First-principles data

[DFT (PBE)] Cu2GaAlO4 (P-3m1) (remark: without LO-TO splitting): highest Γ-point phonon frequency = 747 1/cm
[DFT (PBE)] L10 PdZn (P4/mmm), -1.6% uniaxial strain along [001] (remark: without LO-TO splitting): highest Γ-point phonon frequency = 180 1/cm